First-principles data

formula & symmetry & case & theory & remark & E$_{vac}$ − E$_{VBM}$ [eV] \\
\hline
(110)-oriented orthorhombic SnHg$_3$Se$_4$ surface & Pmn2$_1$, No. 31 & d$_{slab}$ = 11.4 Å & rev-vdW-DF2 & - & 4.72 \\
tetragonal Bi$_2$O$_2$BrI & P4mm, No. 99 & nanosheet, thickness of 2 layers & r²SCAN+D3(BJ) & doubtful & 6.81 \\
MgBe2Zn2S5 & R3m & (11-20) surface, 7.3 Å film & r²SCAN+D3(BJ) & - & 6.47 \\
(10$\bar{1}$0)-oriented trigonal CsK$_2$At$_3$ surface & P$\bar{3}$m1, No. 164 & d$_{slab}$ = 9.0 Å & PBEsol & - & 4.53 \\
ferberite (iron tungstate) & - & (001) surface, d$_{slab}$ = 7.4 Å & HSE06 & - & 6.87 \\
(110)-oriented monoclinic Zr$_2$N$_2$O surface & C2/m, No. 12 & d$_{slab}$ = 11.7 Å & r²SCAN+D3(BJ)-ATM & - & 5.03 \\
(110)-oriented monoclinic SrV$_3$O$_8$ surface & C2/m, No. 12 & d$_{slab}$ = 14.0 Å & HISS & - & 7.44 \\
(100)-oriented orthorhombic H$_2$MnOCl$_2$ surface & Pnma, No. 62 & d$_{slab}$ = 4.4 Å & r²SCAN & - & 5.77 \\